Calculated properties

Within HSE06, a vacancy of Si in beta-Si3N4 in P63/m (charge 0, spin 1, about Cs symmetry, nucleus: N with 3 Si at 1.73 to 1.74 Å, 2.73 Å from the atom with the most spin, mean of 2 alike) is found to have an integrated p spin density inside the atomic PAW sphere of 0.026 electrons.